Calculated properties

formula	space group	case	method	remark	result
InCrO3	Pnma	(100) surface, 10.7 Å film	DFT-r2SCAN	not the ground state	surface energy 1.69 J/m²
CuH2Rb	Fd-3m	-	DFT-PBEsol	-	elastic Debye temperature 322.7 K